First-principles data

Q: What does r2SCAN+rVV10//rev-vdW-DF2 give for the reaction Ru(chd)(CO)3* + O* → Ru(CO)3* + cyclo[CH(O)CH2CH2CHCHCH]* on Ru(0001) precovered with 7.5 O per nm² (1.59 nm² cell, chd: 1,3-cyclohexadiene) (remark: the same calculation in rev-vdW-DF2 missed its lab check on clean surfaces' barriers; the barrier may be too high, as the path starts above the reactants' lowest state; only an estimate, as no saddle converged; the clean surface's cell may differ in width; the clean surface's value is doubtful)?
A: The coverage-induced shift of the transition-state energy from its clean-surface value, both relative to the gas phase is 2.96 eV.